| compound | symmetry | system | functional | remark | result |
|---|---|---|---|---|---|
| LaPt5 | P6/mmm, no. 191 | - | DFT (PBE) | - | density of states within about 0.4 eV of the Fermi energy 0.706 states/eV per atom |
| silicon-II | - | As_Si, 1 in 32 | DFT (PBE) | - | density of states within about 0.4 eV of the Fermi energy 0.381 states/eV per atom |
| TaMo3S6Te2 | P-6m2 | Bi substituting for Te, 1 in 6 | PBE+D3(BJ) | - | density of states within about 0.4 eV of the Fermi energy 0.277 states/eV per atom |
| MnP-type NiSi | Pnma | - | r2SCAN meta-GGA | - | density of states within about 0.4 eV of the Fermi energy 0.259 states/eV per atom |
| Ag5Cu2Al5 | P3m1 | Pb substituting for Ag (next to 6 Ag and 6 Al), 6.67% Pb | optB86b-vdW | - | density of states within about 0.4 eV of the Fermi energy 0.312 states/eV per atom |
| AuIn2 | Fm-3m | Ag substituting for Au, 25% Ag | DFT (PBEsol) | - | density of states within about 0.4 eV of the Fermi energy 0.326 states/eV per atom |
| Zr2CSn MAX phase | P63/mmc, no. 194 | B_C, 1 in 8 | DFT (PBEsol) | - | density of states within about 0.4 eV of the Fermi energy 0.377 states/eV per atom |
| Nb3S4 | P63/m | - | DFT (PBEsol) | doubtful | density of states within about 0.4 eV of the Fermi energy 0.387 states/eV per atom |
| TiTaSi4 | Amm2, no. 38 | Va_Ti^{0}, 30-atom cell | r2SCAN meta-GGA | - | density of states within about 0.4 eV of the Fermi energy 0.299 states/eV per atom |
| Ti3Ta2Si3 | Ama2, no. 40 | Ti_Ta^{0} (15-fold site), 32-atom cell | r2SCAN meta-GGA | - | density of states within about 0.4 eV of the Fermi energy 0.687 states/eV per atom |
| Co3PdSi4 | R3, no. 146 | Ru_Co, 1 in 12 | r2SCAN meta-GGA | - | density of states within about 0.4 eV of the Fermi energy 0.305 states/eV per atom |
| Co3NiSi8 | Pm-3m | Fe substituting for Co, 1 in 6 | DFT (PBEsol) | - | density of states within about 0.4 eV of the Fermi energy 0.312 states/eV per atom |
| Si2CGe | Cm, no. 8 | - | GFN1-xTB (tight binding) | - | density of states within about 0.4 eV of the Fermi energy 0.091 states/eV per atom |
| Pt4CuAl10 | I4/mmm, no. 139 | - | DFT (PBE) | - | density of states within about 0.4 eV of the Fermi energy 0.377 states/eV per atom |
| Ta3Ge5Si | C2, no. 5 | Hf_Ta (next to 7 Ge and 3 Si), 1 in 9 | DFT (PBEsol) | - | density of states within about 0.4 eV of the Fermi energy 0.307 states/eV per atom |
| W2Mo | I4/mmm | Fe substituting for W, 1 in 18 | BLYP | - | density of states within about 0.4 eV of the Fermi energy 0.722 states/eV per atom |
| FeNiO2 | P4/mmm, no. 123 | - | PW91 | doubtful | density of states within about 0.4 eV of the Fermi energy 0.863 states/eV per atom; electron spin polarization in an energy window around E_F -77.89 % |
| C15 ZrV2 | - | Hf_Zr, 1 in 8 | vdW-DF-C09 | - | density of states within about 0.4 eV of the Fermi energy 1.926 states/eV per atom |
| Ni2PdAu | Pmm2, no. 25 | - | DFT (PBE) | doubtful: the average over energy may be far from the value at the Fermi level itself, and can even change the other way | density of states within about 0.4 eV of the Fermi energy 1.442 states/eV per atom; electron spin polarization in an energy window around E_F -65.14 % |
| CoNiCu2 | I-4m2 | Fe substituting for Co, 20% Fe | DFT (PBEsol) | - | density of states within about 0.4 eV of the Fermi energy 1.038 states/eV per atom; electron spin polarization in an energy window around E_F -66.03 %; total spin moment per cell 11.71 μB; largest local magnetic moment (spin contribution) 2.759 μB |
| NbTi3Si4 | Pmmm | neutral Si vacancy (site 2 of 2), under -1.2% of biaxial strain in the (001) plane (on the ordered crystal's own axes), 32-atom cell | DFT (PBE) | - | density of states within about 0.4 eV of the Fermi energy 0.637 states/eV per atom |
| delta3-molybdenum mononitride | - | W_Mo (site 2 of 2), 4.17% W | DFT (PBEsol) | - | density of states within about 0.4 eV of the Fermi energy 0.400 states/eV per atom |
| LiInTe2 (lithium indium telluride) | P4/mmm, no. 123 | Va_Te^{0} (next to 2 In and 4 Li), 32-atom cell | DFT (PBEsol) | doubtful | density of states within about 0.4 eV of the Fermi energy 0.363 states/eV per atom |
| SnGe3 | P63mc, no. 186 | F_i^{0}, 32-atom cell | DFT (PBE) | - | density of states within about 0.4 eV of the Fermi energy 0.127 states/eV per atom |